First-principles data

Formula & Symmetry & Method & Total magnetic moment per atom [μB/atom] \\
\hline
Ag$_2$B$_4$O$_7$ & I4$_1$cd, tetragonal & HSE06 & 0.00 \\